Relaxed structures from a DFT study of Si on As's site at the Al core of the 90° Shockley partial in AlAs (F-43m)

They can include metastable forms and reference structures, such as a clean host or a free molecule. Learned potentials proposed many of the starting structures, and made any amorphous part.

The defect in the dipole's cell (Al288As287Si, charge -1), relaxed in r2SCAN:
576
Lattice="19.6482 -19.728 0.0167 22.0094 19.728 -0.0284 0 0 16.0645" pbc="T T T"
Al 22.734 -16.025 0.012
As 15.68 -13.556 0.01
Al 18.008 -12.729 0.01
As 10.992 -10.26 0.024
As 17.978 -10.267 0.008
Al 20.3 -9.447 0.005
As 20.341 -6.985 0.006
As 27.228 -7.003 0.002
Al 22.658 -6.16 0.003
Al 29.537 -6.22 0.023
Al 8.618 -6.11 0.029
As 29.604 -3.75 0.018
As 36.275 -3.799 -0.007
As 8.516 -3.657 0.01
As 15.866 -3.684 0.003
As 22.797 -3.695 0
Al 3.815 -2.864 0.01
As 18.59 -0.427 -0.004
Al 1.101 0.417 0.013
Al 7.936 0.402 0.035
As 35.473 2.834 0.01
As 21.201 2.876 -0.005
Al 23.526 3.715 -0.007
Al 37.8 3.712 -0.015
Al 16.684 3.751 0
As 30.654 6.122 0.039
As 16.755 6.196 0.007
As 23.638 6.174 -0.001
Al 19.049 6.999 0.001
Al 25.966 6.993 0.005
Al 32.991 6.985 0.004
As 12.154 9.418 -0.01
As 19.067 9.453 0.007
As 26.001 9.456 0.001
Al 14.455 10.211 0.029
Al 21.366 10.283 -0.003
Al 28.329 10.288 0.014
As 21.322 12.743 -0.008
As 28.301 12.751 -0.005
Al 16.718 13.48 -0.002
Al 23.631 13.569 -0.011
As 23.509 16.028 -0.024
Al 18.881 16.829 -0.022
As 3.434 -0.416 0.071
Al 30.636 3.642 0.1
As 14.428 12.66 0.075
Al 31.919 -3.021 0.231
Al 13.983 0.597 0.268
As 32.475 -0.612 0.744
Al 11.649 0.577 1.368
Si 12.261 -3.554 1.847
As 34.776 -0.617 1.751
Al 12.198 -5.986 1.939
As 28.854 -0.473 1.943
Al 24.376 0.429 1.934
As 10.971 2.921 1.92
As 16.976 -16.842 2.013
Al 19.292 -16.013 2.017
As 19.173 -13.556 2.015
As 26.064 -13.526 1.99
Al 14.481 -12.751 2.02
Al 21.486 -12.736 2.013
As 14.476 -10.275 2.014
As 21.451 -10.276 2.011
As 28.336 -10.28 1.997
Al 30.651 -9.53 2.01
Al 9.826 -9.383 2.035
Al 16.811 -9.437 2.016
Al 23.757 -9.449 2.011
As 30.642 -7.093 2.016
As 16.853 -6.972 2.02
As 23.789 -6.991 2.009
As 9.849 -6.908 2.024
Al 19.188 -6.156 2.014
Al 26.097 -6.186 2.007
As 5.028 -3.667 2.026
As 19.336 -3.694 2.019
As 26.199 -3.722 2.001
Al 35.148 -3.049 2.018
Al 21.67 -2.861 2.004
Al 28.503 -2.933 2.017
Al 14.635 -2.824 1.981
As 22.029 -0.409 1.986
Al 17.548 0.411 2.035
Al 39.319 0.434 1.969
As 4.226 2.868 1.998
As 17.775 2.873 2.007
As 24.698 2.879 1.991
Al 34.199 3.596 2.021
Al 20.072 3.706 2.008
Al 27.061 3.685 2.002
Al 6.491 3.752 1.963
Al 13.235 3.785 1.971
As 34.15 6.089 2.003
As 13.296 6.225 2.005
As 20.181 6.166 2.009
As 27.142 6.152 2.009
Al 8.715 7.005 1.957
Al 15.602 6.982 2.015
Al 22.488 7.002 2.008
As 15.611 9.428 2.032
As 29.514 9.449 2.021
As 22.522 9.463 2.007
Al 17.906 10.249 2.015
Al 24.84 10.294 2.008
As 17.866 12.705 2.017
As 24.809 12.757 2.001
Al 20.155 13.547 2.002
Al 27.134 13.598 2.005
As 20.034 16.006 1.987
Al 22.323 16.849 1.983
As 21.985 19.304 1.984
Al 32.932 -6.313 2.124
Al 7.366 -2.8 2.06
As 15.294 -0.428 2.069
Al 4.65 0.42 2.054
Al 29.486 6.969 2.05
As 7.024 -0.346 2.176
As 31.767 2.787 2.155
As 32.89 -3.874 2.266
Al 31.082 0.417 2.478
As 11.8 -0.385 3.692
Al 11.232 -2.793 3.888
As 38.111 -0.424 3.918
Al 27.706 0.419 3.899
Al 35.736 0.42 3.888
Al 9.87 3.776 3.945
As 20.442 -16.852 4.023
Al 22.746 -16.026 4.026
As 15.678 -13.564 4.022
As 22.629 -13.568 4.021
Al 18.006 -12.735 4.021
Al 24.929 -12.745 4.014
As 10.994 -10.268 4.033
As 17.98 -10.275 4.019
As 24.884 -10.291 4.015
Al 20.301 -9.453 4.018
Al 27.188 -9.498 4.008
Al 13.321 -9.384 4.016
As 27.185 -7.056 4.015
As 20.344 -6.992 4.016
As 13.336 -6.911 3.983
Al 29.5 -6.343 4.024
Al 22.657 -6.162 4.014
Al 15.688 -6.108 4.026
Al 8.69 -5.996 4.024
As 29.493 -3.921 4.008
As 36.281 -3.775 4.049
As 22.791 -3.702 4.01
As 15.813 -3.645 4.026
As 8.704 -3.486 4.05
Al 3.792 -2.874 4.024
Al 18.182 -2.856 4.026
Al 25.106 -2.878 4.005
As 3.441 -0.421 4.015
As 25.407 -0.421 3.976
Al 1.124 0.422 3.997
Al 14.094 0.388 4.028
Al 20.923 0.42 4.028
As 28.216 2.843 4.033
As 14.329 2.866 3.966
As 21.215 2.875 4.012
As 35.451 2.862 4.009
As 7.565 3.01 3.996
Al 16.623 3.685 4.006
Al 23.539 3.712 4.004
Al 37.796 3.705 3.986
As 16.724 6.146 4.021
As 9.857 6.226 3.959
As 23.651 6.176 4.011
Al 12.155 7.008 4.007
Al 19.025 6.971 4.016
Al 25.979 7.006 4.014
Al 32.993 6.974 4.019
As 12.149 9.448 4.017
As 19.054 9.429 4.019
As 26.023 9.477 4.013
Al 14.462 10.202 4.047
Al 21.354 10.269 4.015
Al 28.355 10.328 4.02
As 21.313 12.729 4.01
As 28.36 12.811 4.008
Al 16.72 13.495 4.033
Al 23.621 13.559 4.005
As 23.493 16.017 3.993
Al 18.878 16.85 3.985
As 18.59 -0.411 4.08
As 30.65 6.115 4.082
As 14.446 12.64 4.091
Al 30.623 3.635 4.15
Al 31.702 -3.046 4.269
Al 8.051 0.607 4.27
As 31.191 -0.625 4.803
Al 10.376 0.604 5.383
As 28.879 -0.619 5.781
As 34.805 -0.481 5.927
Al 39.299 0.422 5.936
As 10.977 2.942 5.94
As 16.956 -16.852 6.024
Al 19.28 -16.024 6.029
As 19.165 -13.565 6.031
As 26.063 -13.527 6.037
Al 14.516 -12.717 6.032
Al 21.48 -12.745 6.03
As 14.494 -10.252 6.019
As 21.443 -10.285 6.028
As 28.337 -10.279 6.017
Al 23.75 -9.46 6.021
Al 30.647 -9.509 6.044
Al 9.835 -9.388 6.039
Al 16.827 -9.433 6.026
As 16.87 -6.974 6.018
As 23.775 -7.004 6.024
As 9.846 -6.9 6.034
Al 19.202 -6.158 6.025
Al 26.083 -6.216 6.024
Al 12.202 -6.046 6.01
As 26.16 -3.763 6.022
As 4.996 -3.7 6.029
As 19.349 -3.701 6.021
As 12.249 -3.562 6.029
Al 28.467 -3.04 6.005
Al 21.681 -2.866 6.022
Al 35.124 -2.946 6.038
Al 7.316 -2.817 6.022
As 22.046 -0.417 6.028
Al 24.359 0.441 6.004
As 4.217 2.874 6.024
As 17.748 2.864 6.019
As 24.684 2.89 6.019
Al 13.267 3.722 5.98
Al 20.06 3.691 6.015
Al 27.034 3.71 6.019
Al 6.492 3.75 6.028
As 13.29 6.177 6.003
As 20.173 6.155 6.022
As 27.135 6.173 6.029
As 34.198 6.166 6.025
Al 8.717 7.001 5.979
Al 15.592 6.967 6.03
Al 22.484 6.989 6.018
As 22.518 9.452 6.021
As 29.514 9.471 6.035
Al 17.907 10.235 6.028
Al 24.835 10.279 6.019
As 17.875 12.687 6.029
As 24.798 12.74 6.013
Al 20.157 13.552 6.016
Al 27.121 13.574 6.009
As 20.034 16.016 5.997
Al 22.325 16.857 5.999
As 22 19.316 5.972
As 30.64 -7.068 6.053
Al 32.941 -6.304 6.111
Al 14.666 -2.8 6.052
As 6.747 -0.413 6.102
Al 4.478 0.411 6.062
Al 17.378 0.413 6.07
Al 34.275 3.704 6.052
Al 29.477 6.995 6.065
As 15.608 9.416 6.053
As 32.908 -3.862 6.197
As 14.997 -0.349 6.182
As 31.944 2.837 6.174
Al 32.593 0.458 6.489
As 10.221 -0.403 7.683
Al 10.846 -2.785 7.933
Al 27.944 0.424 7.916
Al 35.96 0.4 7.888
As 20.432 -16.854 8.04
Al 22.734 -16.025 8.043
As 15.681 -13.557 8.042
As 22.632 -13.562 8.038
Al 18.009 -12.731 8.042
Al 24.923 -12.703 8.03
As 17.98 -10.269 8.039
As 24.897 -10.252 8.031
Al 27.208 -9.46 8.025
Al 13.33 -9.418 8.03
Al 20.302 -9.449 8.037
As 20.343 -6.987 8.037
As 27.229 -7.003 8.034
As 13.369 -6.949 8.005
Al 22.661 -6.161 8.035
Al 8.618 -6.117 8.046
Al 15.72 -6.144 8.03
As 36.274 -3.799 8.025
As 8.518 -3.662 8.049
As 15.856 -3.689 8.025
As 22.799 -3.696 8.033
Al 3.81 -2.863 8.044
Al 18.213 -2.871 8.031
Al 25.118 -2.864 8.024
As 18.587 -0.427 8.026
As 25.566 -0.417 7.953
As 38.26 -0.435 7.974
Al 1.099 0.417 8.045
Al 20.902 0.422 8.014
As 35.473 2.834 8.042
As 7.627 2.877 8.011
As 21.2 2.876 8.027
As 28.246 2.864 8.005
As 14.404 3.012 8.016
Al 23.526 3.716 8.025
Al 37.8 3.711 8.018
Al 9.883 3.766 7.953
Al 16.687 3.752 8.03
As 9.852 6.212 7.984
As 16.755 6.196 8.04
As 23.638 6.174 8.032
Al 12.16 6.977 8.012
Al 19.05 7 8.033
Al 25.967 6.994 8.037
Al 32.992 6.984 8.036
As 12.154 9.419 8.023
As 19.067 9.453 8.039
As 26.002 9.457 8.033
Al 21.366 10.283 8.029
Al 28.33 10.288 8.044
As 21.322 12.743 8.025
As 28.302 12.751 8.027
Al 16.718 13.48 8.031
Al 23.63 13.569 8.022
As 23.506 16.028 8.01
Al 18.881 16.829 8.009
As 10.992 -10.258 8.054
Al 29.537 -6.22 8.055
As 29.605 -3.751 8.05
As 3.432 -0.416 8.102
Al 7.931 0.399 8.069
Al 30.637 3.643 8.132
As 30.654 6.123 8.071
Al 14.455 10.211 8.061
As 14.428 12.66 8.107
Al 31.92 -3.021 8.263
Al 13.98 0.608 8.278
As 32.475 -0.612 8.776
Al 11.654 0.6 9.394
As 34.776 -0.617 9.784
As 12.262 -3.572 9.889
As 16.976 -16.844 10.044
Al 19.292 -16.014 10.049
As 19.175 -13.557 10.047
As 26.064 -13.526 10.022
Al 21.487 -12.737 10.045
As 14.478 -10.276 10.045
As 21.453 -10.278 10.043
As 28.335 -10.277 10.03
Al 30.651 -9.529 10.043
Al 16.815 -9.444 10.048
Al 23.759 -9.45 10.043
As 30.642 -7.093 10.048
As 23.791 -6.992 10.041
Al 19.195 -6.159 10.046
Al 26.099 -6.187 10.039
Al 12.2 -6.055 9.985
As 26.201 -3.723 10.033
Al 21.673 -2.861 10.036
Al 28.505 -2.933 10.049
Al 14.707 -2.82 10.018
As 28.854 -0.472 9.975
As 22.028 -0.409 10.019
Al 24.375 0.43 9.967
Al 39.318 0.432 10.001
As 4.225 2.869 10.03
As 10.97 2.931 9.952
As 17.77 2.867 10.039
As 24.698 2.88 10.024
Al 20.07 3.702 10.04
Al 27.062 3.687 10.035
Al 6.49 3.752 9.994
Al 13.236 3.788 10.004
As 34.15 6.089 10.035
As 13.295 6.227 10.038
As 20.18 6.163 10.042
As 27.144 6.156 10.041
Al 8.713 7.009 9.99
Al 15.603 6.982 10.047
Al 22.487 7 10.041
As 22.522 9.463 10.04
Al 17.906 10.249 10.048
Al 24.84 10.293 10.04
As 17.865 12.704 10.049
As 24.81 12.757 10.033
Al 20.155 13.546 10.035
Al 27.135 13.598 10.037
As 20.032 16.006 10.02
Al 22.32 16.849 10.016
As 21.983 19.304 10.016
Al 14.482 -12.755 10.051
Al 9.834 -9.388 10.067
As 16.859 -6.977 10.052
As 9.845 -6.899 10.056
As 5.029 -3.667 10.059
As 19.336 -3.696 10.051
Al 35.148 -3.05 10.051
Al 7.362 -2.793 10.093
As 15.272 -0.422 10.098
Al 4.644 0.421 10.086
Al 17.546 0.404 10.065
Al 34.199 3.595 10.053
Al 29.489 6.972 10.083
As 15.611 9.428 10.065
As 29.518 9.456 10.054
Al 32.932 -6.312 10.156
As 7.02 -0.343 10.21
As 31.766 2.787 10.187
As 32.89 -3.874 10.298
Al 31.082 0.417 10.51
As 11.794 -0.387 11.709
Al 27.706 0.42 11.931
Al 35.735 0.42 11.92
Al 24.929 -12.744 12.047
As 24.884 -10.291 12.048
Al 27.187 -9.498 12.042
Al 13.322 -9.393 12.046
As 27.185 -7.056 12.048
As 20.346 -6.994 12.049
As 13.341 -6.908 12.026
Al 22.66 -6.163 12.046
As 29.493 -3.921 12.041
As 22.794 -3.703 12.041
Al 25.108 -2.878 12.036
Al 11.217 -2.766 11.963
As 3.438 -0.42 12.048
As 25.408 -0.421 12.008
As 38.111 -0.424 11.951
Al 1.121 0.422 12.029
As 14.326 2.86 11.998
As 21.213 2.875 12.044
As 35.451 2.861 12.041
As 7.563 3.013 12.028
Al 16.622 3.681 12.04
Al 23.538 3.712 12.036
Al 37.796 3.702 12.018
Al 9.866 3.78 11.981
As 9.856 6.228 11.992
As 23.651 6.177 12.043
Al 12.155 7.009 12.041
Al 19.024 6.969 12.048
Al 25.98 7.007 12.047
As 12.148 9.449 12.05
As 26.025 9.478 12.045
Al 21.354 10.268 12.047
As 21.313 12.729 12.042
As 28.363 12.814 12.041
Al 23.621 13.559 12.038
As 23.492 16.017 12.024
Al 18.877 16.85 12.018
As 20.441 -16.851 12.055
Al 22.745 -16.025 12.059
As 15.68 -13.567 12.052
As 22.629 -13.568 12.053
Al 18.007 -12.737 12.053
As 10.994 -10.268 12.069
As 17.982 -10.277 12.052
Al 20.303 -9.455 12.05
Al 29.499 -6.343 12.056
Al 15.701 -6.12 12.059
Al 8.692 -5.999 12.072
As 36.28 -3.775 12.081
As 15.807 -3.654 12.07
As 8.716 -3.486 12.072
Al 3.791 -2.873 12.057
Al 18.187 -2.855 12.056
As 18.583 -0.411 12.113
Al 14.092 0.383 12.077
Al 20.921 0.42 12.06
As 28.216 2.844 12.065
As 16.722 6.143 12.053
As 30.65 6.116 12.115
Al 32.994 6.972 12.051
As 19.053 9.427 12.051
Al 14.462 10.202 12.08
Al 28.357 10.329 12.055
As 14.446 12.64 12.124
Al 16.719 13.495 12.066
Al 30.623 3.636 12.182
Al 31.703 -3.045 12.301
Al 8.047 0.611 12.302
As 31.191 -0.625 12.834
Al 10.366 0.599 13.423
As 28.88 -0.619 13.812
As 14.496 -10.257 14.046
As 19.351 -3.701 14.05
Al 28.467 -3.04 14.037
As 34.804 -0.481 13.96
Al 24.359 0.441 14.036
Al 39.299 0.422 13.969
As 10.979 2.938 13.967
Al 13.268 3.718 14.016
Al 20.058 3.691 14.049
As 13.291 6.174 14.035
Al 8.716 7.001 14.013
As 24.799 12.741 14.044
Al 20.157 13.552 14.048
Al 27.122 13.576 14.045
As 20.034 16.016 14.029
Al 22.325 16.857 14.031
As 22 19.316 14.005
As 16.956 -16.852 14.057
Al 19.28 -16.024 14.062
As 19.165 -13.565 14.065
As 26.062 -13.525 14.069
Al 14.517 -12.72 14.06
Al 21.48 -12.745 14.063
As 21.443 -10.285 14.062
As 28.337 -10.279 14.051
Al 23.749 -9.46 14.054
Al 30.646 -9.509 14.076
Al 9.835 -9.388 14.078
Al 16.828 -9.434 14.058
As 30.64 -7.068 14.086
As 16.871 -6.975 14.054
As 23.774 -7.005 14.058
As 9.846 -6.901 14.076
Al 32.941 -6.303 14.143
Al 19.203 -6.158 14.056
Al 26.083 -6.216 14.057
Al 12.202 -6.049 14.064
As 26.16 -3.763 14.054
As 5.001 -3.698 14.054
As 12.245 -3.568 14.051
Al 21.682 -2.866 14.051
Al 35.123 -2.946 14.07
Al 7.322 -2.811 14.068
Al 14.66 -2.808 14.107
As 6.746 -0.409 14.133
As 22.046 -0.417 14.059
Al 4.476 0.412 14.093
Al 17.375 0.41 14.109
As 4.215 2.875 14.056
As 17.746 2.861 14.053
As 24.684 2.89 14.051
Al 27.034 3.71 14.051
Al 34.275 3.703 14.084
Al 6.49 3.752 14.063
As 20.173 6.155 14.055
As 27.135 6.173 14.061
As 34.198 6.165 14.058
Al 15.592 6.965 14.063
Al 22.484 6.989 14.051
Al 29.477 6.995 14.098
As 15.608 9.415 14.085
As 22.518 9.452 14.053
As 29.514 9.471 14.069
Al 17.906 10.234 14.06
Al 24.836 10.28 14.052
As 17.875 12.686 14.061
As 32.907 -3.862 14.23
As 14.994 -0.355 14.223
As 31.943 2.837 14.206
Al 32.593 0.458 14.522
As 10.214 -0.405 15.707
Al 27.946 0.423 15.948
Al 35.96 0.401 15.921
As 13.37 -6.965 16.042
Al 10.869 -2.79 16.027
As 25.566 -0.417 15.984
As 38.261 -0.434 16.007
Al 20.901 0.422 16.046
As 7.626 2.88 16.043
As 28.246 2.863 16.037
As 14.403 3.004 16.049
Al 9.886 3.758 15.987
As 9.854 6.206 16.015
Al 12.16 6.975 16.044
As 20.432 -16.854 16.073
As 22.632 -13.562 16.071
Al 24.923 -12.703 16.064
As 24.896 -10.252 16.064
Al 27.208 -9.46 16.058
Al 13.332 -9.42 16.058
Al 15.71 -6.135 16.062
Al 18.21 -2.874 16.061
Al 25.117 -2.864 16.056
